Computed values

With r2SCAN, from the optical spectrum, we obtain for Zr2SiSb3 (P21/m) an intraband plasma frequency of 3.00 eV.
With hybrid DFT (HSE06), we obtain for AgCd2GaO4 (I-42m) (temperature: 300) a κL along the highest-κL direction (BTE, HSE06, 300 K) of 2.50 W/m·K, an average lattice thermal conductivity without isotope scattering at 300 K from the Boltzmann transport equation using HSE06 of 2.22 W/m·K, a 4-phonon scattering normalised by total scattering for heat-transporting modes at 300 K (phonon Boltzmann equation, HSE06 hybrid DFT) of 32.0 %, a HSE06 BTE mean free path Λ50 at 50% thermal conductivity accumulation at 300 K of 14.1 nm, a HSE06 lattice thermal conductivity in the a direction at 300 K from the phonon BTE of 2.06 W/m·K and a HSE06 phonon thermal conductivity in the b direction at 300 K from Boltzmann transport theory of 2.06 W/m·K.
Calculations on the magnesium aluminum chromium sulfide Mg₂AlCr₃S₈ (R3̄m) (transition: Néel) with r2SCAN fit to orders yield a MFA antiferromagnetic transition temperature T_N by energy-mapping analysis of 169 K, a θCW (fit to energies of magnetic configurations) of 132 K, a magnon bandwidth W from a fit to the energies of magnetic configurations of 48 meV and a magnon velocity vm by energy-mapping analysis of 2.9 km s⁻¹.
Calculations on the copper mercury indium sulfide CuHg₂InS₄ (Pmn2₁) with DFT (r2SCAN) yield a bulk modulus K of 64 GPa.
Calculations on calcite-type GaBO3 (R-3c) (temperature: 300, grain: 20) with Boltzmann equation in PBEsol yield an isotropic average of κph at T = 300 K from the Peierls-Boltzmann equation at the PBEsol level of 16.07 W/m·K, a lowest directional κL at 300 K from the PBEsol phonon Boltzmann transport equation of 15.86 W/m·K, a ratio of highest to lowest directional lattice thermal conductivity at 300 K from the Boltzmann transport equation with PBEsol of 1.04, a mean relative phonon linewidth at 300 K (BTE, PBEsol) of 1.20 %, a relative contribution of phonon coherences to the lattice thermal conductivity at 300 K (BTE, PBEsol) of 2.00 % and an average lattice thermal conductivity for a grain size of 20 nm at 300 K (BTE, PBEsol) of 6.49 W/m·K.
Calculations on the (211) surface of Ba-Zn-In compound Ba₂Zn₃In₅ (Ibam) with DFT (r2SCAN) yield a vacuum work function of 3.5 eV.
With DFT (r2SCAN), we obtain for In₄AsP₃ (Amm2) a lattice contribution to the thermal conductivity along a at 300 K (Boltzmann transport, r2SCAN functional) of 37.71 W/m·K, a b-axis lattice thermal conductivity at 300 K from the Boltzmann transport equation with r2SCAN of 32.86 W/m·K, a phonon thermal conductivity along the c axis at 300 K from r2SCAN Boltzmann transport calculations of 35.25 W/m·K, a thermal-conductivity-weighted median phonon mean free path at 300 K from r2SCAN BTE calculations of 626.5 nm, a mean κ_lat at 300 K with no phonon–isotope scattering (r2SCAN phonon BTE) of 35.39 W/m·K and a fractional four-phonon contribution to the inverse lifetime of heat-carrying phonons at 300 K from Boltzmann transport theory at the r2SCAN level of 27.7 %.
Calculations on SrAg₂GeTe₄ (I222) with DFT (r2SCAN) yield a blueshift of the highest-frequency Raman-active mode under 1% linear compression of 2.20 cm⁻¹.
With r2SCAN+U, we obtain for double perovskite Sm₂MgTiO₆ a modulus of rigidity of 95 GPa and a Young's modulus (Y) of 240 GPa.
Calculations on the tantalum niobium carbide TaNb₄C₅ (Immm) with DFT (r2SCAN) yield a cell volume per atom of 11 Å^3/atom.
Calculations on Pb3GeO8 (Immm) with DFT (r2SCAN) yield a cell volume per atom of 13 Å^3/atom.
Calculations on the zinc indium gallium oxide Zn₃InGaO₆ (R3m) with DFT (r2SCAN) yield a lattice contribution to the thermal conductivity along a at 300 K (Boltzmann transport, r2SCAN functional) of 27.74 W/m·K, a b-axis lattice thermal conductivity at 300 K from the Boltzmann transport equation with r2SCAN of 27.74 W/m·K, a phonon thermal conductivity along the c axis at 300 K from r2SCAN Boltzmann transport calculations of 14.25 W/m·K, a thermal-conductivity-weighted median phonon mean free path at 300 K from r2SCAN BTE calculations of 124.1 nm, a mean κ_lat at 300 K with no phonon–isotope scattering (r2SCAN phonon BTE) of 24.18 W/m·K and a fractional four-phonon contribution to the inverse lifetime of heat-carrying phonons at 300 K from Boltzmann transport theory at the r2SCAN level of 7.3 %.
With r2SCAN+rVV10, we obtain for the strontium zinc phosphide SrZn₂P₂ (P3̄m1) a formation energy per atom of -0.8 eV/atom.
Calculations on K₂Mg₃SiP₄ (C222) with DFT (r2SCAN) yield a total magnetic moment per atom of 0.0 μB/atom.
Calculations on the cesium lanthanum copper selenide CsLa₂CuSe₄ (Cmcm) with derived from AMSET without the carriers' screening of phonons (r2SCAN's bands fitted to HSE06's, with spin-orbit coupling), and from the phonons' Boltzmann equation (r2SCAN) yield an n-type zT_max at 600 K with κ_lat extrapolated from 300 K of 0.191.
With r2SCAN+rVV10, we obtain for GeNbTe₆ (Pm) a density ρ of 6.77 g/cm³, a decomposition energy ΔEd (compound minus competing phases) of 119 meV atom⁻¹, an E_coh of 3.37 eV/atom and a total density of states (TDOS) at EF of 0.33 per eV per atom.
With hybrid DFT (HSE06), we obtain for CaMgGeO4 (Pnma) (temperature: 300) a BTE-predicted c-direction phonon thermal conductivity κph at 300 K in HSE06 of 6.98 W/m·K.
With r2SCAN+rVV10, we obtain for K₃SbS₄(110) surface (I4̄3m) (remark: may be polar) an E_surf of 0.8 J m-2.
With DFT (r2SCAN), we obtain for Ag₂GaBSe₄ (I4̄) a high-frequency dielectric constant ε∞ (r2SCAN) of 7.96.
Calculations on the yttrium ruthenium iodide Y₃RuI₃ (P2₁/m) with DFT (r2SCAN) yield a cell volume per atom of 33 Å^3/atom.
With DFT (r2SCAN), we obtain for the bismuth gallium selenide BiGaSe₃ (P2₁/m) a calculated VBM–CBM gap of 1.2 eV.
With r2SCAN+rVV10, we obtain for the calcium magnesium selenide Ca₃MgSe₄ (Cmmm) a total magnetic moment per atom of 0.0 μB/atom.
Calculations on MgGeO₃ ilmenite(101̄4) surface with r2SCAN+U yield an E_surf of 1.4 J m-2.
With r2SCAN+rVV10, we obtain for CdZn4Te5 (I-4) (temperature: 300) a phonon thermal conductivity along the c axis at 300 K from r2SCAN Boltzmann transport calculations of 7.72 W/m·K.
Calculations on Ba3InN (Imma) with DFT (r2SCAN) yield a Vzz(N) of -0.03 10²¹ V/m², an EFG asymmetry parameter η at N of 0.59 and a ν_+(¹⁴N) of 0.0146 MHz.
Calculations on the magnesium cadmium tin phosphide MgCdSn₂P₄ (I4̄) with r2SCAN+rVV10 yield a density ρ of 4.14 g/cm³, a decomposition energy ΔEd (compound minus competing phases) of -1 meV atom⁻¹ and an E_coh of 3.32 eV/atom.
Calculations on InGaAsP (I2₁2₁2₁) with hybrid DFT (HSE06) yield a calculated VBM–CBM gap of 1.4 eV.
With r2SCAN, with independent particles, we obtain for the terbium scandium germanide TbScGe (I4/mmm) an extinction coefficient k of the film at 365 nm of 1.91 and an index of refraction of the film at 365 nm of 2.35.
Calculations on CuAsTe (Pnma) with r2SCAN+rVV10 yield a density ρ of 6.06 g/cm³, a decomposition energy ΔEd (compound minus competing phases) of -1 meV atom⁻¹, an E_coh of 3.28 eV/atom and a total density of states (TDOS) at EF of 0.18 per eV per atom.
With r2SCAN+rVV10, we obtain for Zn2Sn2SbAs3 (C2) a density ρ of 5.61 g/cm³, a decomposition energy ΔEd (compound minus competing phases) of 14 meV atom⁻¹ and an E_coh of 2.96 eV/atom.
With r2SCAN with the coupling to phonons, we obtain for Sc₅CO₅ (C2/m) a Sommerfeld constant γ from r2SCAN of 5.85 mJ/(mol K²).
Calculations on Sr2FePdO6 (R-3) with Meep, on r2SCAN yield a WGP extinction ratio at 193 nm of 3.0 dB and a wire-grid polarizer transmittance at 193 nm of 33 %.